With PBEsol, we obtain for Lu₂O₇V₂ (I4̄m2, #119) a magnetic moment of 0.18 Bohr magnetons per atom. In the lab, Lu2O7V2 (pyrochlore, Fd-3m) shows a saturation moment per atom of 0.169 μB (4.2 K).

With r2SCAN, we obtain for the (10-11) surface of RbAlP (P63/mmc) (remark: perhaps lowered by a distortion) a surface energy per unit area of 0.21 J/m^2.